Simulation summary

* Na₂LiCu₃Cl₆ [P31m]: PBE+U mixing energy relative to LiCuCl₂ and NaCuCl₂ in the P3m1 structure -4.217 meV per atom